First-principles data

Compound & System & Functional & Remark & Result \\
\hline
oxygen interstitial (O_i) in a-In-Ga-Zn-O with In:Ga:Zn = 1:2:1 & at a site where it rests at charge 0 as a peroxide ion, with O bonded to In at 2.14 Å, In at 2.20 Å, and O bonded to Zn at 2.01 Å, Zn at 2.21 Å, In at 2.25 Å & DD-PBE0 & a learned potential made the glass; not checked against measurements, and a related check on crystals missed; a single hole may be bound too weakly; one site in one model & acceptor level (0/-) below E_c 0.62 eV; double acceptor level (-/2-) below E_c 1.90 eV; acceptor level (0/-) above E_v 3.22 eV; double acceptor level (-/2-) above E_v 1.94 eV \\
nitrogen incorporated in place of oxygen in an amorphous oxide of In, Ga and Zn in the atomic ratio 2:2:1 & O site originally coordinated by Ga (1.83 Å), Zn (1.99 Å) and In (2.18 Å) & DD-PBE0 & a learned potential made the glass; not checked against measurements, and a related check on crystals missed; a single hole may be bound too weakly; one site in one model & donor level (+/0) below E_c 1.27 eV; acceptor level (0/-) below E_c 1.12 eV; donor level (+/0) above E_v 2.12 eV; acceptor level (0/-) above E_v 2.27 eV \\
an O vacancy in amorphous InGaZnO4 & 168-atom sample no. 7 & DFT-HSE06 & a learned potential made the glass; not checked against measurements; the RPA puts such levels lower in energy & energy separation E_C − E_T for the +2/0 transition between the lowest-energy sites of the two charge states -0.25 eV \\
an O vacancy in amorphous In-Ga oxide (In:Ga = 1:2) & 180-atom sample no. 2 & DFT-HSE06 & a learned potential made the glass; not checked against measurements; the RPA puts such levels lower in energy; corrected for the glass's own relaxation & energy separation E_C − E_T for the +2/0 transition between the lowest-energy sites of the two charge states 0.05 eV \\
O2 as a molecular interstitial in an amorphous oxide with cation composition In:Ga = 3:1 & site bordering a void, geometry at charge 0: spin-triplet O2, both O atoms without metal bonds & HSE06 (relaxed in HSE06) & a learned potential made the glass; not checked against measurements, and a related check on crystals missed; one site in one model & transition level (0/2-) below E_c 0.37 eV; acceptor level (0/-) below E_c 0.61 eV; double acceptor level (-/2-) below E_c 0.13 eV \\
N on O's site in amorphous In-Ga-Zn oxide (In:Ga:Zn = 5:1:6) & at an O site originally bonded to Zn at 1.99 Å, In at 2.05 Å, Zn at 2.12 Å, In at 2.31 Å & HSE06 (relaxed in HSE06) & a learned potential made the glass; not checked against measurements, and a related check on crystals missed; one site in one model & donor level (+/0) below E_c 1.22 eV; acceptor level (0/-) below E_c 0.02 eV; transition level (+/-) above E_v 1.66 eV; donor level (+/0) above E_v 1.07 eV; acceptor level (0/-) above E_v 2.26 eV \\
interstitial O in amorphous In-Ga-Zn oxide (In:Ga:Zn = 3:2:1) & at a site where it rests at charge 0 as a peroxide ion, with O bonded to In at 2.13 Å, In at 2.27 Å, and O bonded to In at 2.23 Å, In at 2.25 Å, In at 2.34 Å & DD-PBE0 & a learned potential made the glass; not checked against measurements, and a related check on crystals missed; one site in one model & transition level (0/2-) below E_c 1.37 eV; transition level (0/2-) above E_v 1.96 eV \\
Cl on O's site in amorphous In-Zn oxide (In:Zn = 2:1) & at an O site originally bonded to In at 2.10 Å, In at 2.18 Å, In at 2.26 Å, In at 2.26 Å & DD-PBE0 & a learned potential made the glass; not checked against measurements; one site in one model; the ion has left its site, so it's more like an interstitial near a neutral vacancy & transition level (+/-) below E_c -0.69 eV \\
a-In2O3 containing one V_O & 180-atom model no. 6 & DD-PBE0 & a learned potential made the glass; not checked against measurements; corrected for the glass's own relaxation & energy separation E_C − E_T for the +2/0 transition between the lowest-energy sites of the two charge states -0.32 eV \\
interstitial O in amorphous In-Zn oxide (In:Zn = 1:2) & at a site where it rests at charge 0 as a peroxide ion, with O bonded to Zn at 2.04 Å, Zn at 2.05 Å, Zn at 2.11 Å, and O bonded to Zn at 2.01 Å, Zn at 2.02 Å & HISS & a learned potential made the glass; not checked against measurements, and a related check on crystals missed; a single hole may be bound too weakly; one site in one model & acceptor level (0/-) below E_c 0.09 eV; double acceptor level (-/2-) below E_c 1.02 eV; acceptor level (0/-) above E_v 2.80 eV; double acceptor level (-/2-) above E_v 1.87 eV \\
O interstitial in an amorphous In-Zn mixed oxide (In:Zn = 5:1 by moles of metal) & site optimized at q = 0 to a peroxide unit, with In neighbors 2.12 and 2.19 Å from one O and 2.18 and 2.42 Å from the other & DFT-r2SCAN & a learned potential made the glass; not checked against measurements, and a related check on crystals missed; a single hole may be bound too weakly; one site in one model & acceptor level (0/-) below E_c -0.06 eV; double acceptor level (-/2-) below E_c 0.46 eV; acceptor level (0/-) above E_v 1.01 eV; double acceptor level (-/2-) above E_v 0.50 eV \\
self-trapped holes (a peroxide at charge +2) in amorphous In-Ga oxide (In:Ga = 1:1) & on atoms within a few Å of an O site at the top of the valence band, originally bonded to Ga at 1.88 Å, In at 2.06 Å, In at 2.08 Å & DFT-r2SCAN & a learned potential made the glass; not checked against measurements, and a related check on crystals missed; one site in one model; the holes would rather be in the valence band & transition level (2+/0) below E_c 1.50 eV; transition level (2+/0) above E_v -0.02 eV \\
interstitial O in amorphous In-Ga-Zn oxide (In:Ga:Zn = 1:3:6) & at a site where it rests at charge 0 as a peroxide ion, with O bonded to Zn at 1.96 Å, Zn at 1.98 Å, and O bonded to Zn at 2.01 Å, Zn at 2.07 Å & HSE06 (relaxed in HSE06) & a learned potential made the glass; not checked against measurements, and a related check on crystals missed; one site in one model; includes a lasting rearrangement of the glass & acceptor level (0/-) below E_c 0.95 eV; transition level (0/2-) above E_v 1.62 eV; acceptor level (0/-) above E_v 1.84 eV \\
peroxy linkage formed by self-trapped holes (charge state +2) in an amorphous oxide of In and Zn in the atomic ratio 1:3 & on atoms within a few Å of an O site at the top of the valence band, originally bonded to Zn at 1.98 Å, Zn at 1.98 Å, In at 2.07 Å, Zn at 2.14 Å & DFT-r2SCAN & a learned potential made the glass; not checked against measurements, and a related check on crystals missed; one site in one model; the holes would rather be in the valence band & transition level (2+/0) below E_c 1.11 eV; transition level (2+/0) above E_v -0.10 eV \\
fluorine incorporated in place of oxygen in an amorphous oxide of In, Ga and Zn in the atomic ratio 5:1:3 & O site with d(O–Zn) = 2.10 Å and d(O–In) = 2.10, 2.12, 2.33 Å in the defect-free cell & HISS & a learned potential made the glass; not checked against measurements; one site in one model; the ion has left its site, so it's more like an interstitial near a neutral vacancy & transition level (+/-) below E_c -0.50 eV \\
hydrogen interstitial (H_i) in a-In-Ga-Zn-O with In:Ga:Zn = 1:1:2 & 162-atom model no. 8 & HISS & a learned potential made the glass; not checked against measurements & position of the (+1/-1) defect level below the bottom of the conduction band (energetically most favourable site for each charge, hydride centres only at -1) -0.33 eV; energy separation E_C − E_T for the +1/-1 transition between the lowest-energy sites of the two charge states -0.13 eV \\
substitutional N on the O site in amorphous In-Ga-O (In:Ga = 2:1) & O site with d(O–Ga) = 1.90 Å and d(O–In) = 2.14, 2.20, 2.43 Å in the defect-free cell & HISS & a learned potential made the glass; not checked against measurements, and a related check on crystals missed; a single hole may be bound too weakly; one site in one model & donor level (+/0) below E_c 1.05 eV; acceptor level (0/-) below E_c 1.06 eV; donor level (+/0) above E_v 2.35 eV; acceptor level (0/-) above E_v 2.34 eV \\
O interstitial in an amorphous In-Zn mixed oxide (In:Zn = 1:5 by moles of metal) & at a site where it rests at charge 0 as a peroxide ion, with O bonded to Zn at 1.96 Å, Zn at 2.01 Å, Zn at 2.17 Å, and O bonded to Zn at 2.05 Å, In at 2.20 Å & DFT-r2SCAN & a learned potential made the glass; not checked against measurements, and a related check on crystals missed; a single hole may be bound too weakly; one site in one model; a lower form of another sort isn't counted & acceptor level (0/-) below E_c 0.37 eV; double acceptor level (-/2-) below E_c 0.59 eV; acceptor level (0/-) above E_v 0.46 eV; double acceptor level (-/2-) above E_v 0.24 eV \\
V_O in a-Ga-Zn-O (Ga:Zn = 1:1) & 162-atom model no. 8 & HSE06 (relaxed in HSE06) & a learned potential made the glass; not checked against measurements; the RPA puts such levels lower in energy & energy separation E_C − E_T for the +2/0 transition between the lowest-energy sites of the two charge states -0.14 eV \\
interstitial H in amorphous In-Ga-Zn oxide (In:Ga:Zn = 2:1:3) & 162-atom sample no. 7 & DFT-r2SCAN & a learned potential made the glass; not checked against measurements; the RPA puts such levels lower in energy & position of the (+1/-1) defect level below the bottom of the conduction band (energetically most favourable site for each charge, hydride centres only at -1) -0.99 eV; energy separation E_C − E_T for the +1/-1 transition between the lowest-energy sites of the two charge states -0.43 eV \\
B adatom on a freestanding h-BN monolayer & - & r2SCAN+rVV10 & the conduction band edge is a weakly bound state; such values missed their lab check & donor level (+/0) below E_c 3.81 eV; acceptor level (0/-) below E_c 1.35 eV \\
F on O's site in amorphous Ga-Zn oxide (Ga:Zn = 1:5) & at an O site originally bonded to Ga at 1.82 Å, Zn at 1.96 Å, Zn at 2.02 Å, Zn at 2.38 Å & DD-PBE0 & a learned potential made the glass; not checked against measurements; one site in one model & transition level (+/-) below E_c 0.18 eV \\
a-Ga2O3 containing one V_O & 180-atom model no. 2 & HSE06 (relaxed in HSE06) & a learned potential made the glass; not checked against measurements; the RPA puts such levels lower in energy & energy separation E_C − E_T for the +2/0 transition between the lowest-energy sites of the two charge states 0.31 eV \\
an O vacancy in amorphous In-Ga-Zn oxide (In:Ga:Zn = 1:3:2) & mean over samples & DFT-HSE06 & a learned potential made the glass; not checked against measurements; the RPA puts such levels lower in energy & energy separation E_C − E_T for the +2/0 transition between the lowest-energy sites of the two charge states 0.12 eV \\